ZrNiZnAl in P-6m2
functional: HSE06 hybrid DFT
remark: doubtful: it includes the strain energy of another functional's geometry
formation energy: -0.5 eV per atom

Sc4Ga3N7 in R3m
functional: PET-OMat-S (machine-learned potential)
formation energy: -1.1 eV per atom

WNbSiGe in Pmm2
functional: GGA-PBEsol
formation energy: -0.2 eV per atom

CdLu2SiO6 in R-3
functional: r2SCAN meta-GGA
formation energy: -3.0 eV per atom

Sr2CaBN3 in P4/mmm
functional: HSE06 hybrid DFT
formation energy: -1.0 eV per atom

Ca4Pt2FeNiN2 in I4/mmm
functional: DFT-LDA
remark: doubtful: it includes the strain energy of another functional's geometry
formation energy: -0.8 eV per atom

Ba2Ca2O2SeTe in P3m1
functional: SOGGA
remark: doubtful: it includes the strain energy of another functional's geometry
formation energy: -2.1 eV per atom

HfPt2Ge3 in Pm
functional: r²SCAN+SOC
remark: doubtful: it includes the strain energy of another functional's geometry
formation energy: -0.3 eV per atom

ScAgTiS4 in Imma
functional: GGA-PBEsol
formation energy: -1.3 eV per atom

Sc2TlO4F in C2/m
functional: r2SCAN meta-GGA
formation energy: -2.8 eV per atom

WRu2Ge in P4/mmm
functional: WC
formation energy: -0.1 eV per atom

K2SCl6 in Fm-3m
functional: HSE06 hybrid DFT
formation energy: -1.0 eV per atom

CuAuS4Cl2 in C2
functional: DFT-LDA
remark: doubtful: it includes the strain energy of another functional's geometry
formation energy: -0.3 eV per atom

CsRb2BiF6 in R3
functional: HSE06 hybrid DFT
formation energy: -2.7 eV per atom

CuGe2Bi3 in Imm2
functional: r²SCAN+SOC
remark: doubtful: it includes the strain energy of another functional's geometry
formation energy: 0.3 eV per atom

HfZrSn in P4/nmm
functional: DFT-LDA
remark: doubtful: it includes the strain energy of another functional's geometry
formation energy: -0.5 eV per atom

Rh3AgGa2 in P2/m
functional: optPBE-vdW
formation energy: -0.4 eV per atom

SiSe in Cmc21
functional: PET-OMAD-S (machine-learned potential)
remark: doubtful: it includes the strain energy of another functional's geometry
formation energy: -0.3 eV per atom

Cs2SiP2 in Ibam
functional: MS-PBEl
formation energy: -0.5 eV per atom

YZn2Si in Amm2
functional: HSE06 hybrid DFT
remark: doubtful: it includes the strain energy of another functional's geometry
formation energy: -0.4 eV per atom

AlIn3SbAs3 in Pm
functional: r2SCAN meta-GGA
formation energy: -0.4 eV per atom

Bi2S3 in C2/m
functional: TM
remark: doubtful: it includes the strain energy of another functional's geometry
formation energy: -0.4 eV per atom
measured: Bi2S3 (bismuthinite, Pnma): formation enthalpy -143.1 kJ/mol

NbRu2RhAl2 in P4mm
functional: WC
formation energy: -0.6 eV per atom

LiAg3TiSeS3 in R3m
functional: GGA-PBEsol
formation energy: -0.7 eV per atom

Zr2InN in R-3m
functional: GGA-PBEsol
formation energy: -1.2 eV per atom

Sr2ScPO6 in Fm-3m
functional: GGA-PBEsol
formation energy: -3.0 eV per atom

Ca2AlNbO6 in I4/m
functional: SevenNet-l3i5 (machine-learned potential)
formation energy: -2.9 eV per atom

Fe2RuIn3 in P4/mmm
functional: AM05
remark: doubtful: it includes the strain energy of another functional's geometry
formation energy: 0.3 eV per atom

KNaC2 in Pmmn
functional: r2SCAN meta-GGA
formation energy: 0.1 eV per atom

LiLaPtSn in F-43m
functional: PET-OMAD-S (machine-learned potential)
formation energy: -0.9 eV per atom

SrPbSO6 in P312
functional: GGA-PBEsol
formation energy: -1.5 eV per atom

Ta2CdCl6 in C2/m
functional: DFT-LDA
remark: doubtful: it includes the strain energy of another functional's geometry
formation energy: -1.2 eV per atom